Formula	Space group	Case	Theory	Remark	Result
monoclinic HfZrCo2Zn2 intermetallic	#6	-	DFT (r2SCAN)	-	density of states within about 0.4 eV of the Fermi level 0.544 states/eV per atom; energy of mixing from ZrCoZn and HfCoZn in the Cmcm structure 1.297 meV/atom
rhombohedral Au7In6Sn2 intermetallic	#146	Zn substitutional on In (Zn_In) (11-fold site), 1 in every 12 substituted	DFT (r2SCAN)	-	density of states within about 0.4 eV of the Fermi level 0.368 states/eV per atom
rhombohedral barium rhodium antimonide BaRh2Sb	#166	-	hybrid DFT (HSE06)	-	density of states within about 0.4 eV of the Fermi level 0.310 states/eV per atom
cubic tantalum germanide TaGe	#198	As substitutional on Ge (As_Ge), 1 in every 16 substituted	DFT-PBEsol	-	density of states within about 0.4 eV of the Fermi level 0.356 states/eV per atom
orthorhombic CaAuBi intermetallic	#36	-	rev-vdW-DF2	-	density of states within about 0.4 eV of the Fermi level 0.234 states/eV per atom
tetragonal MgPt5Sn intermetallic	#123	-	DFT (r2SCAN)	-	density of states within about 0.4 eV of the Fermi level 0.601 states/eV per atom
orthorhombic FeCo5Al6 intermetallic	#65	-	hybrid DFT (HSE06)	-	density of states within about 0.4 eV of the Fermi level 0.143 states/eV per atom
AuCu5Sn4	P1	-	DFT (r2SCAN)	-	density of states within about 0.4 eV of the Fermi level 0.298 states/eV per atom
trigonal CaCuSn intermetallic	#157	-	hybrid DFT (HSE06)	-	density of states within about 0.4 eV of the Fermi level 0.383 states/eV per atom
TaMo15	Pm-3m	-	SOGGA	-	density of states within about 0.4 eV of the Fermi level 0.610 states/eV per atom
orthorhombic BaAu3Tl3 intermetallic	#59	-	TM	-	density of states within about 0.4 eV of the Fermi level 0.420 states/eV per atom
Au2Ag8In	C2/m	-	DFT (r2SCAN)	-	density of states within about 0.4 eV of the Fermi level 0.258 states/eV per atom
Ba3SrAs	R-3m	La substituting for Ba, 1 in 21	hybrid DFT (HSE06)	-	density of states within about 0.4 eV of the Fermi level 0.882 states/eV per atom
monoclinic WMo3S2Te6	#6	Bi substitutional on Mo (Bi_Mo) (site 3 of 3), 1 in every 6 substituted	r²SCAN+D3(BJ)	-	density of states within about 0.4 eV of the Fermi level 0.322 states/eV per atom
orthorhombic SrCo2Ga5 intermetallic	#71	-	DFT-PBEsol	-	density of states within about 0.4 eV of the Fermi level 0.609 states/eV per atom
Ba2IrO6	Fm-3m	-	BEEF-vdW	-	density of states within about 0.4 eV of the Fermi level 0.631 states/eV per atom
orthorhombic Ge2Si2C	#44	-	r²SCAN+SOC	-	density of states within about 0.4 eV of the Fermi level 0.077 states/eV per atom
rhombohedral titanium tantalum carbide Ti7TaC4	#160	neutral interstitial N atom (N_i), 24 atoms per supercell	TM	-	density of states within about 0.4 eV of the Fermi level 0.492 states/eV per atom
tetragonal Yb5Au3 intermetallic	#140	neutral Au self-interstitial (Au_i), 32 atoms per supercell	DFT (r2SCAN)	doubtful	density of states within about 0.4 eV of the Fermi level 6.081 states/eV per atom
tetragonal Ti2In intermetallic	#139	Ag substitutional on In (Ag_In), 1 in every 9 substituted	HSEsol	-	density of states within about 0.4 eV of the Fermi level 0.561 states/eV per atom
tetragonal V2CrCo intermetallic	#123	neutral Cr-site vacancy (v_Cr), 32 atoms per supercell	r²SCAN+rVV10	doubtful	density of states within about 0.4 eV of the Fermi level 0.788 states/eV per atom; spin polarisation near the Fermi level 55.85 %; net spin moment of the cell 9.074 μB; largest spin moment on one atom 1.358 μB
trigonal Pt5Se7Te3	#156	-	DFT (LDA)	-	density of states within about 0.4 eV of the Fermi level 0.333 states/eV per atom
BaTi4O6	P4/mmm	Hf substituting for Ti (4-fold site), 1 in 12	N12	-	density of states within about 0.4 eV of the Fermi level 0.440 states/eV per atom
cubic V2MoCr intermetallic	#225	-	DFT (LDA)	-	density of states within about 0.4 eV of the Fermi level 0.983 states/eV per atom